First-principles data

RPBE on rescaled r2SCAN geometries gives a free-standing (10$\bar{1}$0) slab, 3.05 nm thick, of Ru in P6$_3$/mmc, No. 194 (26 atomic planes, top and bottom Ru-terminated and truncated 0.78 Å above the next plane, [0001] transport at 300 K) (remark: not checked against measurements; functionals differ widely on its moments) a ballistic conductance per width (Fermi level shifted by -0.2 eV) of 49.8 G₀/nm, a ballistic conductance per width (Fermi level shifted by -0.1 eV) of 47.9 G₀/nm, a ballistic conductance per width (Fermi level shifted by +0.1 eV) of 44.9 G₀/nm and a ballistic conductance per width (Fermi level shifted by +0.2 eV) of 46.8 G₀/nm.
RPBE on rescaled r2SCAN geometries gives a free-standing (100) slab, 1.16 nm thick, of Ir in Fm$\bar{3}$m, No. 225 (6-atomic-layer slab, ordered Cl adsorption on the top side at a coverage of 6.7 × 10¹⁴ atoms/cm², conduction along [001] at 300 K) (remark: not checked against measurements) a ballistic conductance per width of 18.9 G₀/nm, a ballistic conductance per cross-sectional area of 1.25 ×10¹⁵ S/m², a ratio to the bulk's ballistic conductance per area of 0.624, a ratio to the bulk's conductivity (at the same constant relaxation time) of 0.399 and a ratio to the clean film's ballistic conductance (along the same crystal direction) of 0.732.
PBEsol on rescaled r2SCAN geometries gives a free-standing 1.94 nm thick (100) film of RuAl in Pm-3m (13 atomic layers, both faces Al-terminated, 300 K, current along [011]) (remark: not checked against measurements) a ballistic conductance per width of 25.9 G₀/nm, a ballistic conductance per cross-sectional area of 1.04 ×10¹⁵ S/m², a ratio to the bulk's ballistic conductance per area of 0.756 and a ratio to the bulk's conductivity (at the same constant relaxation time) of 0.751.
PBEsol on rescaled r2SCAN geometries predicts that a free-standing (110) slab, 0.67 nm thick, of Mo in Im$\bar{3}$m, No. 229 (3-atomic-layer slab, ordered N adsorption on the top side at a coverage of 7.1 × 10¹⁴ atoms/cm², conduction along [001] at 300 K) (remark: not checked against measurements) has a ballistic conductance per width of 8.13 G₀/nm, a ballistic conductance per cross-sectional area of 0.949 ×10¹⁵ S/m², a ratio to the bulk's ballistic conductance per area of 0.723, a ratio to the bulk's conductivity (at the same constant relaxation time) of 0.493 and a ratio to the clean film's ballistic conductance (along the same crystal direction) of 0.612.
RPBE on rescaled r2SCAN geometries gives a free-standing (100) slab, 0.72 nm thick, of Cu in Fm$\bar{3}$m, No. 225 (4-atomic-layer slab, ordered N adsorption on the top side at a coverage of 7.8 × 10¹⁴ atoms/cm², conduction along [001] at 300 K) (remark: not checked against measurements) a ballistic conductance per width (Fermi level shifted by -0.2 eV) of 5.58 G₀/nm, a ballistic conductance per width (Fermi level shifted by -0.1 eV) of 5.25 G₀/nm, a ballistic conductance per width (Fermi level shifted by +0.1 eV) of 5.21 G₀/nm and a ballistic conductance per width (Fermi level shifted by +0.2 eV) of 5.22 G₀/nm.
PBEsol + non-self-consistent spin-orbit coupling on rescaled r2SCAN geometries gives a free-standing (0001) slab, 1.75 nm thick, of MoP in P$\bar{6}$m2, No. 187 (11 atomic layers thick, P-terminated top and bottom, current in the [1$\bar{1}$00] direction at 300 K) (remark: not checked against measurements) a ballistic conductance per width of 11.6 G₀/nm, a ballistic conductance per cross-sectional area of 0.519 ×10¹⁵ S/m², a ratio to the bulk's ballistic conductance per area of 0.837 and a ratio to the bulk's conductivity (at the same constant relaxation time) of 0.513.
DFT (r2SCAN) predicts that a free-standing (110) slab, 1.21 nm thick, of Rh in Fm$\bar{3}$m, No. 225 (d = 9 ML, current parallel to [001], T = 300 K) (remark: not checked against measurements; magnetic here, unlike the bulk, perhaps spuriously; functionals differ widely on its moments) has a ballistic conductance per width of 22.7 G₀/nm, a ballistic conductance per cross-sectional area of 1.45 ×10¹⁵ S/m², a ratio to the bulk's ballistic conductance per area of 0.612, a ratio to the bulk's conductivity (at the same constant relaxation time) of 0.440 and a share of the ballistic conductance in the majority spin channel of 61 %.
RPBE on rescaled r2SCAN geometries predicts that a free-standing (100) slab, 0.44 nm thick, of CoSi$_2$ in Fm$\bar{3}$m, No. 225 (3 atomic layers thick, Si-terminated top and bottom, current in the [001] direction at 300 K) (remark: not checked against measurements) has a ballistic conductance per width (Fermi level shifted by -0.2 eV) of 7.42 G₀/nm, a ballistic conductance per width (Fermi level shifted by -0.1 eV) of 7.61 G₀/nm, a ballistic conductance per width (Fermi level shifted by +0.1 eV) of 7.81 G₀/nm and a ballistic conductance per width (Fermi level shifted by +0.2 eV) of 7.98 G₀/nm.
DFT (r2SCAN) gives a free-standing (100) slab, 1.02 nm thick, of ScAl$_3$ in Pm$\bar{3}$m, No. 221 (5-atomic-layer slab, Al termination on both surfaces, ordered F overlayer adsorbed on the upper one at a coverage of 6 atoms/nm², 300 K, current ∥ [011]) (remark: not checked against measurements) a ballistic conductance per width of 5.23 G₀/nm, a ballistic conductance per cross-sectional area of 0.397 ×10¹⁵ S/m², a ratio to the bulk's ballistic conductance per area of 0.695, a ratio to the bulk's conductivity (at the same constant relaxation time) of 0.508 and a ratio to the clean film's ballistic conductance (along the same crystal direction) of 0.754.